Computed values

| compound | space group | case | expt. | theory | remark | result |
|---|---|---|---|---|---|---|
| Cu2MoO4 | Cmc21 | - | - | r²SCAN+U | - | magnetic moment 0.00 μB/atom |
| Sc3Ga5O12 | Ia-3d | - | - | r2SCAN meta-GGA | - | formation energy -2.70 eV/atom |
| triclinic Co13Ir2 | P-1, No. 2 | - | - | r2SCAN meta-GGA | - | volume 11.5 Å³/atom |
| hexagonal Y2AuAlO5 | P-6m2, No. 187 | (11-21) surface | - | r2SCAN meta-GGA | - | surface energy 1.09 J/m2 |
| tetragonal Sc2Ru4SnTe | P4/mmm, No. 123 | - | - | r2SCAN meta-GGA | - | calculated band gap 0.00 eV |
| tetragonal UOTe | P4/nmm, No. 129 | - | - | r²SCAN+rVV10 | - | bulk modulus 87 GPa |
| orthorhombic LiCdTeCl | I212121, No. 24 | - | - | r²SCAN+rVV10 | - | bulk modulus 24 GPa |
| orthorhombic Zr3Ru2OsB3 | Amm2, No. 38 | (031) surface | - | r2SCAN meta-GGA | - | surface energy 2.81 J/m2 |
| trigonal BN | P3m1, No. 156 | (11-22) surface | - | r²SCAN+rVV10 | - | surface energy 3.58 J/m2 |
| GaTiF6 | P-1 | - | - | HSE06 hybrid DFT | - | formation energy -3.22 eV/atom |
| trigonal Ga2S3 | P-3m1, No. 164 | - | Ga2S3 (Cc): band gap 2.8 eV | HSE06 hybrid DFT | - | calculated least direct gap 2.80 eV |
| triclinic Zn3AsTe2 | P1, No. 1 | (001) surface | - | r²SCAN+rVV10 | - | surface energy 0.39 J/m2 |
| La2TaVO6 | P21/c | - | - | r2SCAN meta-GGA | - | volume 12.9 Å³/atom |
| orthorhombic CsRbLiPO4 | Pnma, No. 62 | - | - | r2SCAN meta-GGA | - | density 3.97 g/cm³; cohesive energy 4.67 eV/atom |
| chalcopyrite LiGaTe2 | - | H in an interstitial position (H_i) | - | the study of a defect in HSE06 (with r²SCAN's lattice and size correction) | - | defect's donor level by HSE06, below the conduction-band bottom 1.27 eV; defect's acceptor level by HSE06, above the valence-band top 1.26 eV; defect's deepest level by HSE06, from the nearer band edge 1.26 eV; formation energy of interstitial H⁺ at the valence-band top, from H2 gas, by HSE06 0.76 eV |
| rhombohedral Ni4Al7Se2 | R-3m, No. 166 | - | - | r2SCAN meta-GGA | - | volume 16.4 Å³/atom |
| tetragonal Ba4CaGa2Sb | I4/mcm, No. 140 | - | - | r2SCAN meta-GGA | - | density 4.53 g/cm³; energy above competing phases 21 meV/atom; cohesive energy 2.97 eV/atom; states at Fermi level 0.41 per eV per atom |
| RbNd2PTe2 | P-3m1 | - | - | r²SCAN+rVV10 | - | shear modulus 27 GPa; Young's modulus 66 GPa |
| KBa2Sr2Ca2H5S4 | Ccce | - | - | r2SCAN meta-GGA | - | density 3.16 g/cm³; cohesive energy 3.74 eV/atom |
| rhombohedral Ir2Si3S3 | R-3, No. 148 | - | - | r²SCAN+rVV10 | - | shear modulus 95 GPa; Young's modulus 235 GPa |
| LaZrO2N | Pnma | - | - | r2SCAN meta-GGA | - | shear modulus 94 GPa; Young's modulus 240 GPa |
| KCo2Al9 | P6/mmm | (21-30) surface, no spin | - | r2SCAN meta-GGA | - | surface energy 1.37 J/m2 |
| Li2HfVO4 | I-4m2 | - | - | r²SCAN+U | - | density 6.61 g/cm³; energy above competing phases 15 meV/atom |
| tetragonal SrPd2As2 | I4/mmm, No. 139 | - | - | r2SCAN meta-GGA | - | volume 20.0 Å³/atom |
| monoclinic Y2Ge2O7 | C2/m, No. 12 | (20-1) surface | - | r2SCAN meta-GGA | - | surface energy 1.08 J/m2 |
| orthorhombic Sr2MgPt2 | Immm, No. 71 | - | - | r2SCAN meta-GGA | - | surface energy of the lowest termination of the easiest face 0.60 J/m²; work function of the lowest termination of the easiest face 2.60 eV |
| Sn3Te | P4/mmm | (210) surface | - | r²SCAN+rVV10 | - | work function 4.17 eV |
| Cd4ZnS5 | R3m | - | - | HSE06 hybrid DFT | - | calculated band gap 2.23 eV |
| La6WO12 | R-3 | (21-31) surface | - | r2SCAN meta-GGA | on (21−31), nearest to O | barrier to splitting gaseous H2 in r2SCAN 0.46 eV; barrier to splitting adsorbed H2 in r2SCAN 0.56 eV; transition-state energy for splitting H2 in r2SCAN 0.46 eV |
| tetragonal Tl4WO5 | I4, No. 79 | - | - | r²SCAN, of the electrons alone, at long wavelengths | - | birefringence 0.063; refractive index 2.642 |
| cubic Cs3Bi | Pm-3m, No. 221 | - | - | HSE06 hybrid DFT | - | volume 114.6 Å³/atom |
| Sm2Ge2O7 | Fd-3m | (331) surface | - | r2SCAN meta-GGA | may be polar | surface energy 1.38 J/m2 |